Computed values

Task: estimate the PBEsol result for cubic perovskite KTO (-1.2% biaxial strain parallel to (001)).
Answer: calculated bandgap energy 2.11 eV
Experiment gives KTaO3 (Pm-3m) a band gap of 3.6 eV (n-type).